Simulation summary

* RbCeGaSe4 (space group P21/m): r²SCAN+rVV10 calculated E_g^dir 0.23 eV
* C12H18AgN5O3S (space group Pmn21): HSE06 hybrid DFT calculated E_g^dir 4.57 eV, calculated band gap including spin-orbit coupling 4.50 eV
* CsBaSb (space group P4/nmm): HSE06 hybrid DFT calculated E_g^dir 1.68 eV, calculated band gap including spin-orbit coupling 1.55 eV, calculated spin-orbit-corrected direct band-gap energy 1.55 eV
* RbZnIBr2 (space group P21/m): HSE06 hybrid DFT calculated E_g^dir 4.68 eV, calculated band gap including spin-orbit coupling 4.44 eV, calculated spin-orbit-corrected direct band-gap energy 4.44 eV
* RbPbAuS2 (space group Cmme): HSE06 hybrid DFT calculated E_g^dir 1.30 eV, calculated band gap including spin-orbit coupling 0.66 eV, calculated spin-orbit-corrected direct band-gap energy 0.99 eV
* TlOsO3 (space group R-3): HSE06 hybrid DFT calculated E_g^dir 2.04 eV
* VP4O12 (space group P21): r²SCAN+U calculated E_g^dir 1.46 eV
* BaSrMgSb2 (space group Cmc21): HSE06 hybrid DFT calculated E_g^dir 1.25 eV, calculated band gap including spin-orbit coupling 0.87 eV, calculated spin-orbit-corrected direct band-gap energy 1.18 eV
* K3Pu3GeS8 (space group R-3m): r²SCAN+rVV10 calculated E_g^dir 0.13 eV, calculated band gap including spin-orbit coupling 0.00 eV
* YCu2InO4 (space group P-3m1): HSE06 hybrid DFT calculated E_g^dir 2.78 eV, calculated band gap including spin-orbit coupling 1.89 eV
* K5BiO5 (space group C2): HSE06 hybrid DFT calculated E_g^dir 2.73 eV, calculated band gap including spin-orbit coupling 2.51 eV, calculated spin-orbit-corrected direct band-gap energy 2.74 eV
* HgCoPuO6 (space group P-31c): HSE06 hybrid DFT calculated E_g^dir 2.01 eV